Computed values

r²SCAN+SOC gives a neutral molybdenum-site vacancy (VMo) (next to 8 Mo) in TaMo2 [No. 164] (36-atom supercell, Mo-rich conditions) (remark: doubtful: it includes the strain energy of another functional's geometry) a formation energy of 4.8 eV.
SevenNet-l3i5 (machine-learned potential) gives a neutral fluorine-site vacancy (VF) (site 2 of 2) in CsRb2BiF6 [No. 146] (40-atom host supercell, chemical potentials taken from the elemental phases) a formation energy of 4.1 eV.
GGA-PBEsol predicts that a neutral tellurium-site vacancy (VTe) (site 1 of 3) in ordered GeSe0.25Te0.75 [No. 8] (32-atom host supercell, chemical potentials taken from the elemental phases) (remark: doubtful) has a formation energy of 2.2 eV.
optB88-vdW predicts that a neutral tellurium-site vacancy (VTe) (6-fold site) in Bi2Sb2Se3Te3 [No. 12] (30-atom host supercell, chemical potentials taken from the elemental phases) (remark: doubtful: it includes the strain energy of another functional's geometry) has a formation energy of 1.8 eV.